DFT results

* ilmenite-type LiNbO3 in R-3, Te_Nb defect, 1/8 substitution: evGW0@r²SCAN computed widest gap near the Fermi level 2.984 eV, computed gap between filled and empty levels 1.714 eV; vs experiment: undoped LiNbO3 (R3c): band gap 4.0 eV (approximate)
* rhombohedral Ba2PtAl in R3m: LDA computed band gap 0.0 eV
* RuRhCo2Ni in Cm: PET-OMat-S (machine-learned potential) bulk modulus 167 GPa
* Y3Au2Zn3 in Cmcm: PBEsol (remark: without LO-TO splitting) highest zone-center phonon frequency 200 cm-1
* tetragonal SrYCr2O8 in I-4m2, V_O× defect (site 2 of 2), 36-atom cell, μi = μi(pure element): r2SCAN (remark: doubtful: it includes the strain energy of another functional's geometry) formation energy 3.7 eV
* trigonal HfZrVS6 in P312, free-standing 2D crystal, thickness 1 layer: LDA (remark: doubtful: it includes the strain energy of another functional's geometry) formation energy -1.4 eV/atom
* Zr2NbAu in P4/mmm, (110) surface, 7.3 Å film: HSE06 (remark: doubtful: it includes the strain energy of another functional's geometry) surface energy 1.8 J/m2
* monoclinic Al3GaPAs3 in Cm: PET-MAD-S 1.6+D3(BJ) (machine-learned potential) volume 22 Å³/atom
* Ga6P4SbAs in C222, neutral P-on-Ga antisite (next to 4 P), 48-atom cell: GW (G0W0@r²SCAN) computed widest gap near the Fermi level 0.579 eV, computed gap between filled and empty levels 0.579 eV
* rhombohedral Co3CuAl3 in R3m, Hg_Al defect (next to 6 Al and 6 Co), dopant: Hg, 8.33%: r2SCAN density of states within about 0.4 eV of the Fermi level 0.575 states/eV per atom, spin polarisation near the Fermi level -45.18 %, largest spin moment on one atom 1.960 μB
* monoclinic Ag2MnF6 in C2/m, O_F defect (site 2 of 2), dopant: O, 8.33%: r2SCAN net spin moment of the cell 5 μB, largest spin moment on one atom 2.853 μB
* rhombohedral MgCo4Ga3 in R-3m, Ge_Ga defect (8-fold site), 1/12 substitution: PBEsol substitution energy 0.0 eV
* In3Ga2As5 in C2, (100) surface, 14.0 Å film: HSE06 electron affinity 3.3 eV
* SrCuO2 in Cmcm: MACE-MPA-0 (machine-learned potential) formation energy -1.9 eV/atom
* monoclinic FePtNi in C2: EAM (force field) bulk modulus 193 GPa
* KHBr2 in P63/mmc, neutral Br vacancy, 32-atom cell, from the pure elements: PBEsol formation energy 3.5 eV
* trigonal MgCd5S6 in P3m1, Se_S defect (site 2 of 6), 1/18 substitution: HSE06 computed widest gap near the Fermi level 2.277 eV, computed gap between filled and empty levels 2.277 eV
* monoclinic Ag8In2Sn (1 1 0) in C2/m, 8.1 Å thick layer: PBEsol density of states within about 0.2 eV of the Fermi level 0.341 states/eV per atom
* hexagonal ZrAgAl (11-20) in P63/mmc, 4.5 Å thick layer: r2SCAN mean distance to the nearest neighbour 2.895 Å, distance between the film's outermost nuclei 2.790 Å, shortest distance between two atoms 2.887 Å
* monoclinic Hf2Se3Te in C2/m, Bi_Te defect, 1/4 substitution: r2SCAN density of states within about 0.4 eV of the Fermi level 0.181 states/eV per atom
* monoclinic VSn4Se10 in C2/m, free-standing 2D crystal, thickness 1 layer: HSE03 net magnetic moment 0.1 μB/atom
* monoclinic In2ZrF6 (0 1 0) in C2/m, 15.5 Å thick layer: PBEsol ionization energy 6.2 eV
* triclinic InPS3Se in P1: HSE06 formation energy -0.4 eV/atom
* hexagonal ZrMo2N3 in P63/mcm: PBEsol elastic constant C33 758.1 GPa, elastic constant C44 234.8 GPa, Poisson's ratio (Hill average) 0.269